First-principles data

crystal	functional	remark	material density [g cm⁻³]	average coordination number	average bond distance [angstrom]	formation energy per atom [eV per atom]
amorphous CoCrB alloy (atomic ratio Co:Cr:B = 75:5:20)	r²SCAN	a learned potential made the glass	8.222	12.2	2.411	0.0580